Computed values

| Crystal | Case | Method | Remark | Result |
|---|---|---|---|---|
| otherwise H-passivated Ge(001)-2×1 surface with Si as the topmost atomic layer | reaction Cl* + H* → HCl(g) (recombinative desorption; both atoms leave one Si atom) with both atoms from the first of two neighbouring top atoms that aren't dimerised (SiH-Cl and SiH-H), 2.56 nm² cell | transition-state theory on HSE06-D3(BJ)//r²SCAN+rVV10 | r2SCAN+rVV10 missed its lab check on barriers | log10 of the rate constant in s⁻¹ at 300 °C -9.6; log10 of the rate constant in s⁻¹ at 400 °C -6.1; log10 of the rate constant in s⁻¹ at 500 °C -3.5 |
| Cl-covered Si(001)-2×1 with rebonded SB steps | reaction Ge2H6(g) + Cl* → GeH3* + GeH3Cl(g) (exchange with a surface group; the two bonds swap partners) at a surface Si atom that is rebonded to a step, 4.73 nm² cell | transition-state theory on r²SCAN+rVV10 | not checked against measurements | lg(k/s⁻¹), adsorbed state → TS, at 800 °C 1.6 |
| alpha-cristobalite SiO₂ (101) surface, single silanol coverage 4.9 /nm² | reaction B-O-H* + Hf(NMe2)4 → B-O-Hf(NMe2)3* + HNMe2 (next cycle's ligand exchange; following O-H* + BCl3 → O-BCl2* + HCl and then O-BCl2* + H2O → O-BCl(OH)* + HCl and then O-BCl(OH)* + H2O → O-B(OH)2* + HCl; the grafted B is bonded to one O of the surface), 1.63 nm² cell | transition-state theory on r²SCAN+rVV10 | this method missed its lab check on barriers; a lower path may exist; the products lie above the transition state | lg(k/s⁻¹), adsorbed state → TS, at 100 °C 6.8; lg(k/s⁻¹), adsorbed state → TS, at 200 °C 8.0; lg(k/s⁻¹), adsorbed state → TS, at 300 °C 8.8; lg(k/s⁻¹), adsorbed state → TS, at 400 °C 9.3 |
| clean a-HfO₂ slab | reaction HfCl4 → HfCl3* + Cl* (dissociative adsorption), 1.19 nm² cell | transition-state theory on HSE06-D3(BJ)//r²SCAN+rVV10 | r2SCAN+rVV10 missed its lab check on barriers; a lower path may exist; one patch of a glass that a learned potential made | log10(k_f/s⁻¹) at 100 °C starting from the adsorbed pre-reaction complex 5.6; log10(k_f/s⁻¹) at 200 °C starting from the adsorbed pre-reaction complex 7.1; log10(k_f/s⁻¹) at 300 °C starting from the adsorbed pre-reaction complex 8.0; log10(k_f/s⁻¹) at 400 °C starting from the adsorbed pre-reaction complex 8.7 |